DFT results

r2SCAN with HSE06 band edges gives sulfur on the fluorine site (SF) in KCaF3 (No. 62) (crystallographic site 8d, x/a = 0.21, y/b = 0.54, z/c = 0.71) (remark: further charges may be stable) a (1-/0) charge transition level above the VBM of 4.96 eV and a (1-/0) charge transition level below the CBM of 4.01 eV. r2SCAN predicts that the (101) face of Ba2CaCu2HgO6 (No. 123) (CuO-terminated, with Ba beneath) has an offset of the empty surface band minimum below the bulk CBM of 0.29 eV and a half the trace of the surface stress tensor (tensile positive) of 0.6 N/m.